First-principles data

LDA predicts that Fe substituting for Mn in MnS (R-3m) (1 in 14) has a net spin magnetisation per cell of 1 μ_B and a maximum local spin moment of 4.095 μ_B.

PBE gives P substituting for S in RbYOS (Pmm2) (1 in 8) a net spin magnetisation per cell of 1 μ_B and a maximum local spin moment of 0.769 μ_B.